Calculated properties

Q: What does PET-MAD-S 1.6 (machine-learned potential) give for the (10-10) surface of Ti2Ga (space group P63/mmc) (d_slab = 7.8 Å)?
A: The surface energy is 2.29 J/m^2.

Q: What does DFT-PBEsol give for AcN (space group P63mc)?
A: The DOS near EF (about ±0.2 eV) is 0.075 states/eV per atom.

Measurements on bulk FeAsS (P21/c) find a band gap of 0.78 eV.
Q: What does DFT (LDA) give for the (010) surface of arsenopyrite FeAsS (d_slab = 11.2 Å) (remark: doubtful: the gap is so narrow that the bands may be crossed or inverted)?
A: The computed Eg is 0.10 eV.

Task: estimate the DFT-PBEsol result for the (001) surface of TiAu2 (space group I4/mmm) (d_slab = 12.7 Å).
Answer: electron work function 5.24 eV